Calculated properties

1. fcc Cu(110) with one surface Cu vacancy per cell, lateral cell area of 108 Å²: r²SCAN + Boltzmann transport (remark: this method missed its lab check) 1 - p (0 for a specular surface) 0.172, resistivity increase due to surface scattering times film thickness, per surface, for thick films, averaged over the direction of current flow 2.26 μΩ cm nm, (ρ_film − ρ_0)·t/2 for a thick film with two identical surfaces, j ∥ [1-10] 1.47 μΩ cm nm, (ρ_film − ρ_0)·t/2 for a thick film with two identical surfaces, j ∥ [001] 3.05 μΩ cm nm, effective diffuse-scattering area per defect 6.7 Å², Δ(ρt) relative to the clean surface, per defect per nm² 0.88 μΩ cm nm
2. methylated amorphous SiO2 (a model of SiOCH), with 2.8 Si-CH3 and 1.4 OH per nm², H2O adsorbed on a full inhibitor layer of butylphosphonic acid (bound by BuPO3H2 + OH* → PC4H10O3* + H2O; 0.7 per nm²), 1.45 nm² cell, gas at 10 Pa: transition-state theory on r²SCAN+rVV10 (remark: this method missed its lab check on layers' densities and losses; one patch of a glass that a learned potential made; the slab may have a lower form) log₁₀ of the equilibrium fractional surface coverage of the undissociated molecule at 250 °C, reactions excluded -6.7
3. non-crystalline In-Ga oxide of metal composition In:Ga = 1:2, In atom (bonded to 5 O; to 6 O without the defect; 3.56 Å from the defect) at an O vacancy holding two H (charge 0; as two H on metals; the missing O was bonded to 4 Ga; nearest metals Ga at 1.6 Å, Ga at 2.1 Å, Ga at 2.3 Å, Ga at 2.3 Å and Ga at 3.2 Å): HSE06 on r²SCAN geometries (remark: such values missed their lab check, which had only other elements; a learned potential made the glass) ¹¹⁵In quadrupolar coupling constant C_Q 214 MHz
4. Cu2O(100) with a bridging OH density of 5.6 nm⁻², as a model of the native oxide on Cu, reaction Ru(EtCp)2 → C14H17Ru* + H* (by C-H scission, and then H2O leaves to the gas; Ru(EtCp)2 = bis(ethylcyclopentadienyl)ruthenium) at a full inhibitor layer of acetylacetone (enol) (bound by Hacac + OH* → C5H7O2* + H2O; 2.8 per nm²), at a gas pressure of 10 Pa, in a 1.43 nm² simulation cell: transition-state theory on optB88-vdW//r²SCAN+rVV10 (remark: not checked against measurements; with estimated vibrations) Arrhenius E_a of the reaction from the adsorbed state at 250 °C 2.79 eV, log k (base 10, k in s⁻¹) for the surface reaction from the adsorbed state at 250 °C -12.8, log10 k_r (reverse reaction, k_r in s⁻¹) at 250 °C 7.9, Arrhenius activation energy for desorption of the gaseous product at 250 °C 1.45 eV, log10(k_des/s⁻¹) of the gaseous product at 250 °C 2.5, log10 of the site-normalised forward rate (s⁻¹) at 250 °C, reverse step neglected -20.0
5. isolated Co adatom on Ru(0001) with 25% Sn in the top layer: transition-state theory on RPBE with PBEsol's prefactor (remark: not checked against measurements; the added element's arrangement is assumed) single-path hopping rate in the most favorable direction at 25 °C 0.91 s⁻¹, single-path hopping rate in the most favorable direction at 100 °C 300 s⁻¹, single-path hopping rate in the most favorable direction at 250 °C 220000 s⁻¹, single-path hopping rate in the most favorable direction at 400 °C 8.4e+06 s⁻¹
6. amorphous InGaZnO4 of low density (4.75 g/cm³), Zn atom (with a share of the trapped electrons; neighbours O at 2.00, 2.00 and 2.40 Å; nearest metal In at 2.61 Å; 3.88 Å from the defect) at interstitial H (charge -1; as a hydroxyl; nearest metals Zn at 2.3 Å, Ga at 2.3 Å, In at 2.6 Å, In at 2.8 Å and In at 2.8 Å): LAK on r²SCAN geometries (remark: such values missed their lab check; a learned potential made the glass; it may ionize in a larger cell; metals trap two of the electrons, and in HSE06 such forms are almost never as stable as charge +1; includes a lasting rearrangement of the glass) ⁶⁷Zn C_Q 29.9 MHz, asymmetry parameter of the nuclear quadrupole interaction 0.47
7. wz-GaN:Mg,Hf with 25% Mg and 25% Hf as percentages of all cation sites, zero stress, one Ga24Mg12Hf12N48 special quasirandom structure (SQS), single-domain: DFT (LDA) (remark: not checked against measurements) piezoelectric modulus e33 2.68 C/m², piezoelectric modulus e31 -0.53 C/m², piezoelectric modulus e15 -0.28 C/m², effective e31 of a clamped film -2.43 C/m²
8. non-crystalline Ga-Zn oxide of metal composition Ga:Zn = 5:1, O atom (bonded to 2 Ga and 1 Zn; to 3 Ga and 1 Zn without the defect; 2.02 Å from the defect) at interstitial H (charge -1; as a hydroxyl; nearest metals Ga at 2.4 Å, Ga at 2.6 Å, Ga at 2.6 Å, Ga at 2.8 Å and Zn at 2.8 Å): DFT (r2SCAN) (remark: such values missed their lab check; a learned potential made the glass; it may ionize in a larger cell; metals trap two of the electrons, and in HSE06 such forms are almost never as stable as charge +1; includes a lasting rearrangement of the glass) C_Q(¹⁷O) 3.61 MHz, asymmetry parameter of the nuclear quadrupole interaction 0.36
9. Sb_4 cluster on monolayer WSe2, energetically best arrangement flat on the substrate: r²SCAN+rVV10 minimum Sb–Sb distance within the cluster 2.77 angstrom, shortest adsorbate–Se(surface) distance 3.67 angstrom, overall charge state of the cluster from Bader charge analysis 0.10 e, Hirshfeld-partitioned net spin moment on the supported cluster 0.0 μ_B, binding energy of the cluster to the surface, relative to the free cluster in the same frozen geometry (positive if bound) 0.69 eV
10. Ti3SiC2 (space group P63/mmc), Ru migration by the vacancy mechanism, on Si's site, paired with a vacancy of Si: DFT (r2SCAN) (remark: not checked against measurements) impurity–vacancy binding energy (positive if attractive) 0.01 eV
11. clean (110) surface of molybdenum, reaction Et2S → C2H5S* + C2H5* (Et2S = diethyl sulfide), at a gas pressure of 10 Pa, in a 1.12 nm² simulation cell: transition-state theory on optB88-vdW//r²SCAN+rVV10 (remark: r2SCAN+rVV10 missed its lab check on sticking probabilities; with estimated vibrations) log k (base 10, k in s⁻¹) for the surface reaction from the adsorbed state at 250 °C 6.1
12. otherwise unpassivated Si(001)-2×1 surface, band of the Ge-Cl stretch of Cl bonded to Ge (one mode per cell) at the reacting site before the step H* + Cl* → HCl(g) (at the two atoms of one dimer (Si-H and Ge-Cl)), simulation cell of 2.4 nm²: rev-vdW-DF2 harmonic vibrational frequency 362 cm-1
13. binding of C2O4²⁻ to [Sc(H2O)7]³⁺ in water to give [Sc(C2O4)(H2O)5]⁺ and 2 H2O, ligand, in any protonation state: oxalate: ωB97M-V/SMD//B3LYP-D4 with 12 explicit outer waters (remark: this method missed its lab check; the method's mean absolute error on like measurements is 1.8 log units) log₁₀ K_bind (25 °C) 12.2, ΔG°_rxn(25 °C) -69.9 kJ/mol
14. GaAl7N8 (space group Cm), P on Ga's site, an ordered alloy: hybrid DFT (HSE06) (remark: the host's gap may be too narrow) transition level ε(0/2+) measured from the VBM 3.97 eV, transition level ε(0/2+) measured down from the CBM 1.26 eV
15. wurtzite AlN containing 16.7 at.% lanthanum relative to total cations, (0001) monodomain film, in-plane biaxial strain +1%, a single quasi-random Al40La8N48 configuration: DFT (LDA) (remark: the same calculation in r2SCAN+rVV10 missed its lab check) out-of-plane d33,f of a substrate-clamped film 5.46 pm/V
16. gas-phase dissociative ionization e⁻ + PhSH → Ph + SH⁺ + 2 e⁻, parent molecule: benzenethiol: r²SCAN-D4//ωB97X-D3(BJ) (remark: not checked against measurements) thermochemical reaction threshold ΔE(0 K) 13.90 eV